First-principles data

crystal & symmetry & system & theory & result \\
\hline
MgZn3O4 & P3m1, trigonal & -0.8% [1-100] uniaxial strain & WC & m_e* 0.22 m_e \\
Cu2FeSnS4 (CFTS) & Fmm2, orthorhombic & +4.5% (100) biaxial strain & LDA & maximum first-shell Cu–neighbour separation r_max 2.294 angstrom; lattice strain Δd/d_0 of the (100) planes -4.541 % \\